Simulation summary

| Compound | System | Theory | Remark | Result |
|---|---|---|---|---|
| In-Y co-doped wurtzite AlN with 16.7% In and 16.7% Y on the cation sites | stress-free, one quasi-random Al32In8Y8N48 cell | DFT-PBEsol | the same calculation in r2SCAN+rVV10 missed its lab check | ε∞,⊥ 5.58; high-frequency dielectric constant parallel to the c axis 5.78 |
| Cu_Co defect 0.7 Å beneath the Si-terminated (111) surface of CoSi2 | - | BEEF-vdW on rescaled rev-vdW-DF2 geometries | the same calculation in rev-vdW-DF2 missed its lab check on pure metals; the thin clean slab is slightly more stable with its upper planes slid | substitution energy of Cu for Co relative to solid Cu and ferromagnetic bulk Co 0.94 eV; solute segregation energy (zero at the corresponding site 3.8 Å deep, negative where this site is more stable) -0.50 eV |
| gaseous AuF | name: gold monofluoride | binary-encounter-Bethe (BEB) theory on Hartree-Fock orbitals with an ωB97M-V threshold | not checked against measurements; its ionization threshold is unsure; Hartree-Fock's electronic state may differ from DFT's | ⟨σ_ion v⟩ for Maxwellian electrons at kT_e = 2 eV 8.8e-17 m³/s; ⟨σ_ion v⟩ for Maxwellian electrons at kT_e = 3 eV 9.1e-16 m³/s; ⟨σ_ion v⟩ for Maxwellian electrons at kT_e = 5 eV 7e-15 m³/s; ⟨σ_ion v⟩ for Maxwellian electrons at kT_e = 10 eV 4.1e-14 m³/s |
| polar o-ZrO2 with 3.12% of the cations replaced by Sr and 1.56% of the O sites left vacant as compensation | clamped to the polar phase's (001) plane at 0% biaxial strain, in its own lowest orientation, one quasi-random Zr31SrO63 cell | DFT (LDA) | not checked against measurements | ΔE relative to the polar Pca2_1 film 0.0 meV per formula unit |
| bare TiN(100) | reaction [C6H6N]* + Ru(C6H6)(chd) → [C6H6N]Ru(C6H6)* + chd (Ru(C6H6)(chd) = (benzene)(1,3-cyclohexadiene)ruthenium) at a full inhibitor layer of aniline (bound by aniline → C6H6N* + ½ H2; 4.5 per nm²), 1.78 nm² cell, gas at 10 Pa | transition-state theory on r2SCAN+rVV10 | not checked against measurements; from a constrained structure, not a true saddle; the final products' energy is unknown; with estimated vibrations | log10 of the site-normalised net rate (s⁻¹) at 150 °C, parallel reactions not considered -60.6; log10 of the site-normalised net rate (s⁻¹) at 250 °C, parallel reactions not considered -49.2; log10 of the site-normalised net rate (s⁻¹) at 350 °C, parallel reactions not considered -41.5 |
| B-Ta2O5 | Cl_O, on the 4e site with 2 Ta neighbours at a mean 1.91 Å | DFT (r2SCAN) | - | Bader charge of the Cl atom in charge state +1 -0.61 e |
| Mn_Mo+V_Te defect complex in free-standing 2H-MoTe2 single layer | - | hybrid DFT (HSE06) | such sites, shapes and spins missed their lab check | shortest Mn–Te bond length, charge state +1 2.61 Å; QB(Mn) at q = +1 0.76 e; shortest Mn–Te bond length, charge state 0 2.65 Å; QB(Mn) at q = 0 0.81 e; shortest Mn–Te bond length, charge state -1 2.60 Å; QB(Mn) at q = -1 0.76 e |
| protonolysis reaction NbCl5(g) + HCOOH(g) → Nb(HCOO)Cl4(g) + HCl(g) | - | ωB97X-D3(BJ) | - | first reactant's reacting Nb–Cl bond length 2.30 Å; Mayer bond index for the Nb-Cl bond that reacts in the first reactant 1.13; Hirshfeld atomic charge on niobium in reactant 1 0.74 e; length of the hydrogen–oxygen bond that reacts in the second reactant 0.97 Å; Mayer's bond order for the reacting hydrogen-oxygen bond in the second-listed reactant 0.95 |
| reaction Mo(acac)3(g) + 18 N2O(g) → Mo(s) + 9 CO2(g) + 6 CO(g) + 21/2 H2(g) + 18 N2(g) | acac: acetylacetonate | ωB97M-V with measured sublimation enthalpies | this method missed its lab check | enthalpy change of the reaction at 298 K -46.60 eV |
| amorphous-phase HfO2 | reaction Hf-O + H2 → Hf-H + H-O of one molecule with one Hf-O bond, at one 1.91 Å bond picked for a low product, with the attacked Hf bonded to 6 O, and the leaving O to 2 Hf at an angle of 140° to the bond | r2SCAN+rVV10 | a learned potential made the glass; the attacked bond doesn't fully break | ZPE-corrected minus uncorrected reaction energy (both measured from the free gas and the empty glass) 0.24 eV |
| ZnO (space group P63mc) doped with 2.6×10²¹ cm⁻³ Si (6.25% of the Zn sublattice) | periodic array of neutral dopants, at the undoped r2SCAN lattice | DFT (r2SCAN) | not checked against measurements | mean Δa/a0 (free cell) 0.182 %; fractional change in the c lattice constant if the supercell were relaxed -0.039 %; basal-plane strain upon cell relaxation 0.293 %; dopant-induced linear strain normalized to dopant density 0.69 Å^3; calculated band gap change due to dopant-induced lattice strain alone -0.004 eV |
| reaction Ti(Cp)* → Ti(cyclo[CCHCHCHCH])* + H* on Si/Ti-terminated C54-TiSi2(131) (axes a < b < c) | - | rev-vdW-DF2 | this method puts whole depositions too far uphill | ΔEr (each adsorbed species calculated separately) 0.33 eV |
| reaction Ru(CH2CHCHCH2)(PhEt)(g) + 11/3 O3(g) → Ru(s) + PhEt(g) + 4 CO2(g) + 3 H2O(g) | PhEt: ethylbenzene | CCSD(T) with measured sublimation enthalpies | - | enthalpy change of the reaction at 298 K -31.16 eV |
| gas-phase reaction InMe2F → InMeF + Me | - | a collision-limit estimate on ωB97M(2)//PBE0-D3(BJ) | not checked against measurements | upper limit of log10 k∞ (k∞ in s⁻¹) at 200 °C -11.2; upper limit of log10 k∞ (k∞ in s⁻¹) at 300 °C -6.0; upper limit of log10 k∞ (k∞ in s⁻¹) at 400 °C -2.4 |
| the gas-phase reaction CH3CH(CH3)NCHCHO → CH3C(CH3)NCHCHO + H | - | a collision-limit estimate on ωB97M(2)//PBE0-D3(BJ) with Lindemann falloff | not checked against measurements | upper bound on the rate constant as log10(k/s⁻¹), 300 °C, 100 Pa N2 -13.0 |
| the gas-phase ion-pair formation e⁻ + C4F10 → CF3CFCF2CF3⁺ (rearranged) + F⁻ + e⁻ | parent molecule: decafluorobutane | B2GP-PLYP-D3(BJ)//ωB97X-D3(BJ) | not checked against measurements | Eth (thermochemical, 0 K) 10.93 eV |